Simulation summary

## baddeleyite-type HfO₂, magnesium-on-hafnium substitution, total spin moment of 1 μB in the -1 charge state and 0 μB in the -2 charge state
r2SCAN meta-GGA results
remark: one charge is never the lowest (negative U); such energies were too low in their lab check
vertical emission energy for radiative electron capture at charge state -1: 3.22 eV

## α-quartz SiO₂, arsenic-on-silicon substitution, total spin moment of 1 μB in the 0 charge state and 0 μB in the -1 charge state
HISS results
remark: one charge is never the lowest (negative U); such values missed their lab check
vertical emission energy for radiative electron capture at charge state 0: 1.90 eV
vertical photoionisation energy for electron release from charge state -1: 5.60 eV
vertical optical emission energy, defect to valence band, charge -1 before capture: 3.38 eV
vertical hole photoionization energy of the defect in charge state 0: 7.08 eV

## 4H-SiC, iron interstitial, total spin moment of 2 μB in the 0 charge state and 1 μB in the -1 charge state
HSE06 hybrid DFT results
remark: such energies were too low in their lab check
vertical emission energy for radiative electron capture at charge state 0: 0.06 eV
vertical photoionisation energy for electron release from charge state -1: 0.94 eV
vertical optical emission energy, defect to valence band, charge -1 before capture: 2.20 eV
vertical hole photoionization energy of the defect in charge state 0: 3.08 eV

## wurtzite GaN, rhodium-on-gallium substitution, total spin moment of 2 μB in the 0 charge state and 3 μB in the -1 charge state
HISS results
remark: such values missed their lab check
vertical emission energy for radiative electron capture at charge state 0: 1.16 eV
vertical photoionisation energy for electron release from charge state -1: 2.62 eV
vertical optical emission energy, defect to valence band, charge -1 before capture: 1.44 eV
vertical hole photoionization energy of the defect in charge state 0: 2.90 eV

## β-Si₃N₄, germanium-on-nitrogen substitution, N sublattice position coordinated by 3 Si atoms, mean separation 1.74 Å, total spin magnetization 0 μB (charge state +3), 1 μB (charge state +2), metastable state of the +2 defect
DD-r2SCAN results
remark: it has rearranged away from the named sites; one charge is never the lowest (negative U); such values missed their lab check
vertical emission energy for radiative electron capture at charge state +3: 4.07 eV
vertical photoionisation energy for electron release from charge state +2: 6.60 eV
vertical optical emission energy, defect to valence band, charge +2 before capture: 0.36 eV
vertical hole photoionization energy of the defect in charge state +3: 2.88 eV

## diamond cubic Si, substitutional bismuth, total spin moment of 0 μB in the +1 charge state and 1 μB in the 0 charge state
DD-r2SCAN results
remark: depends on the cell's size; such values missed their lab check
vertical emission energy for radiative electron capture at charge state +1: 0.07 eV
vertical photoionisation energy for electron release from charge state 0: 0.10 eV
vertical optical emission energy, defect to valence band, charge 0 before capture: 1.05 eV
vertical hole photoionization energy of the defect in charge state +1: 1.08 eV